DFT results

1. Cl substituting for Mo at the coincidence interface of tetragonal MoSi2(110) with β-Si3N4(0001), one solute per 0.53 nm² of interface, lattice-matched at 3:1 surface cells with a 29.9° twist, mismatch strain of 3.1% and 2.8% taken up by Si$_{3}$N$_{4}$: r2SCAN (remark: not checked against measurements; an idealized interface, with no sites tried inside the Si3N4; the fracture surfaces are metastable; includes a transfer of charge that parted faces wouldn't have) E$_{seg}$ at the Si$_{3}$N$_{4}$ fracture surface vs. a bulk MoSi$_{2}$ substitutional site (negative = bound) -6.91 eV
2. As substituting for Si at the tetragonal MoSi$_{2}$(110)/Ta-terminated WC-type TaN(0001) coincidence interface, one solute per 0.71 nm² of interface, lattice-matched at 4:9 surface cells with a 0.1° twist, mismatch strain of 2.8% and 2.5% taken up by TaN: r2SCAN (remark: not checked against measurements; an idealized interface, with no sites tried inside the TaN; the host has moments that may be an artifact; the conductor would break within itself first) E$_{seg}$ at the TaN fracture surface vs. a bulk MoSi$_{2}$ substitutional site (negative = bound) -2.68 eV
3. Mo substituting for Si at the coincidence interface of tetragonal MoSi2(110) with bcc Ta(110), one antisite atom per 1.06 nm², matched at 3:7 surface cells, rotated by 24.7°, Ta strained by 1.4% and -3.1%: r2SCAN (remark: not checked against measurements; an idealized interface, with no sites tried inside the Ta; the conductor would break within itself first) free-surface segregation energy of an antisite atom from a substitutional site in bulk MoSi$_{2}$ to the MoSi$_{2}$ fracture surface (negative if bound) -3.02 eV
4. S substituting for Mo at the coincidence interface of tetragonal MoSi2(110) with Ti(0001), one solute atom per 0.71 nm², matched at 4:9 surface cells, rotated by 0.1°, Ti strained by 2.8% and 2.5%: r2SCAN (remark: not checked against measurements; an idealized interface, with no sites tried inside the Ti; the conductor would break within itself first) fracture-surface segregation energy of a substitutional solute relative to bulk MoSi$_{2}$, solute on the MoSi$_{2}$ side (negative if bound) -5.84 eV
5. S substituting for Si at the metastable form of the coincidence interface of tetragonal MoSi2(110) with O-terminated α-quartz SiO2(0001), one solute per 1.59 nm² of interface, lattice-matched at 9:7 surface cells with a 19° twist, mismatch strain of 4.4% and 4% taken up by SiO$_{2}$: r2SCAN (remark: not checked against measurements; an idealized interface, with no sites tried inside the SiO2; the partner has distorted; the clean interface may be only metastable; the host has moments that may be an artifact; the conductor would break within itself first; the fracture surfaces are metastable; the bare oxygen-rich face may have a lower form) fracture-surface segregation energy of a substitutional solute relative to bulk MoSi$_{2}$, solute on the MoSi$_{2}$ side (negative if bound) -3.95 eV
6. Mo substituting for Si at the coincidence interface of tetragonal MoSi2(110) with Ru(0001), 1 antisite per 1.24 nm², 7:19 surface-cell coincidence, twist 4.2°, Ru strain 1.6% and 1.3%: r2SCAN (remark: not checked against measurements; an idealized interface, with no sites tried inside the Ru; the conductor would break within itself first) free-surface segregation energy of an antisite atom from a substitutional site in bulk MoSi$_{2}$ to the MoSi$_{2}$ fracture surface (negative if bound) -2.98 eV